Task: estimate the PBEsol result for HfSiO4 in I41/amd.
Answer: direction-averaged hole mass mh (harmonic mean) 2.336 m₀

Q: What does rVV10 give for a sheet of ErHCl?
A: The D(E) averaged from about 0.2 eV below to about 0.2 eV above EF is 2.433 states/eV per atom, the spin polarization P close to the Fermi level is -93.79 % and the largest local spin magnetic moment μ_spin is 2.539 μ_B.

Task: estimate the r2SCAN result for Zn4Ga2MgAl in C2/m (2 + 2 superlattice).
Answer: mass per unit volume 5.852 g/cm3

Task: estimate the PBEsol result for K2RuI6 in Fm-3m.
Answer: unit cell dimension a 10.93 Å, mass per unit volume 4.782 g/cm3, average distance from each atom to its closest neighbor 2.935 Å and K–neighbour distance averaged over the 12 closest atoms 3.866 Å